Calculated properties

The (130) facet of Nb₃GeC [Cmcm, orthorhombic] was studied in DFT-r2SCAN, where its molecular NH₃ adsorption energy (DFT, r2SCAN) equals -1.06 eV.
Within DFT-r2SCAN, the (11-1) surface of AuGa [P21/m] is found to have a molecular NH₃ adsorption energy (DFT, r2SCAN) of -0.73 eV.
Within DFT-r2SCAN, the (001) surface of Ba4Ag3In [Pmm2] is found to have a molecular NH₃ adsorption energy (DFT, r2SCAN) of -0.53 eV.
The (011̄8) facet of Zr₃NbC₂N₂ [R3̄m, rhombohedral] was studied in DFT-r2SCAN, where its molecular NH₃ adsorption energy (DFT, r2SCAN) equals -0.85 eV.